Calculated properties

InSiS3 in P-31m by r²SCAN+rVV10 => nearest neighbours (Si–S) 2.14 Å, nearest neighbours (In–S) 2.67 Å
Ag<sub>3</sub>Cu<sub>3</sub>P<sub>2</sub>S<sub>8</sub> in P1, no. 1 by r²SCAN => nearest neighbours (P–S) 2.05 Å, nearest neighbours (Cu–S) 2.27 Å, nearest neighbours (Ag–S) 2.48 Å
SrCrAsO6 in P312 by r²SCAN+U => nearest neighbours (As–O) 1.83 Å, nearest neighbours (Cr–O) 1.86 Å, nearest neighbours (Sr–O) 2.54 Å
germanium(II) sulfide in Imm2, no. 44 by r²SCAN+rVV10 => nearest neighbours (Ge–S) 2.42 Å
NaLaTiO4 in P4/nmm by r²SCAN => nearest neighbours (Ti–O) 1.74 Å, nearest neighbours (Na–O) 2.28 Å, nearest neighbours (La–O) 2.38 Å
LaO<sub>4</sub>Pd<sub>2</sub> in I4<sub>1</sub>/a, no. 88 by r²SCAN => nearest neighbours (Pd–O) 2.00 Å, nearest neighbours (La–O) 2.47 Å
AgF<sub>12</sub>V<sub>2</sub> in P-1, no. 2 by r²SCAN+rVV10 => nearest neighbours (V–F) 1.71 Å, nearest neighbours (Ag–F) 2.09 Å
Ca<sub>3</sub>SnTe<sub>4</sub> in P4/mmm, no. 123 by r²SCAN+rVV10 => nearest neighbours (Ca–Te) 3.17 Å, nearest neighbours (Sn–Te) 3.17 Å
BrGa<sub>3</sub>Li<sub>4</sub>O<sub>12</sub>Si<sub>3</sub> sodalite by r²SCAN => nearest neighbours (Si–O) 1.63 Å, nearest neighbours (Ga–O) 1.83 Å, nearest neighbours (Li–O) 1.99 Å, nearest neighbours (Li–Br) 2.64 Å
2H-LiNbS<sub>2</sub> by r²SCAN => nearest neighbours (Nb–S) 2.50 Å, nearest neighbours (Li–S) 2.55 Å
As<sub>2</sub>CuLu in P4/nmm, no. 129 by r²SCAN => nearest neighbours (Cu–As) 2.49 Å, nearest neighbours (As–As) 2.71 Å, nearest neighbours (Lu–As) 2.89 Å
Mg<sub>3</sub>O<sub>20</sub>Ti<sub>9</sub> in P1, no. 1 by r²SCAN+U => nearest neighbours (Ti–O) 1.78 Å, nearest neighbours (Mg–O) 1.99 Å
H<sub>4</sub>MgNiYb in P2<sub>1</sub>3, no. 198 by r²SCAN => nearest neighbours (Ni–H) 1.57 Å, nearest neighbours (Mg–H) 2.09 Å, nearest neighbours (Yb–H) 2.37 Å
RuTe<sub>2</sub>Zr<sub>6</sub> in P-62m, no. 189 by r²SCAN => nearest neighbours (Zr–Ru) 2.66 Å, nearest neighbours (Zr–Te) 3.00 Å
Ce<sub>2</sub>O<sub>5</sub>S<sub>2</sub>Ti<sub>2</sub> in I4/mmm, no. 139 by r²SCAN => nearest neighbours (Ti–O) 1.79 Å, nearest neighbours (Ce–O) 2.50 Å, nearest neighbours (Ce–S) 2.88 Å
Ag<sub>3</sub>F<sub>12</sub>Zn<sub>4</sub> in Im-3, no. 204 by r²SCAN => nearest neighbours (Zn–F) 2.03 Å, nearest neighbours (Ag–F) 2.30 Å